Ca5Sn3Br16 (Cm) / r2SCAN+rVV10 / computed band gap 3.1 eV
cubic Rb₂SiCl₆ (Fm3̄m, No. 225) / DFT-HSE06 / computed band gap 4.4 eV
triclinic C₈H₁₂BiCu₂I₅N₄ (P1̄, No. 2) / DFT-HSE06 / computed band gap 3.2 eV
triclinic K₄GeSiSe₆ (P1, No. 1) / DFT-HSE06 / computed band gap 2.8 eV
monoclinic LiTl₂PaSe₄ (P2/m, No. 10) / DFT-HSE06 / computed band gap 1.4 eV
monoclinic Hg₂Cr₂TaSe₆ (C2/m, No. 12) / DFT-HSE06 / computed band gap 0.0 eV
Ag2CdSnBr6 (R3) / DFT-HSE06 / computed band gap 3.0 eV
trigonal Sr₃Fe₂GaO₉ (P3̄m1, No. 164) / DFT-HSE06 / computed band gap 0.0 eV